First-principles data

[Stillinger-Weber (force field)] Hg4Zn4SeSTe6 (P1), +2.4% biaxial strain in the (001) plane: strain energy per atom = 8.373 meV per atom, average in-plane stress (σ_xx + σ_yy)/2 (tensile > 0) = 1.891 GPa